| compound | symmetry | system | theory | net magnetic moment μ [μB per atom] |
|---|---|---|---|---|
| FeNaKF₄ | Amm2 | cell parameters taken from KNaMnF₄ | r²SCAN | 0.00 |